DFT results

We ran mBEEF on rhombohedral ScIn2YN4 (R3m) and found that its volume is 12.9 Å³/atom.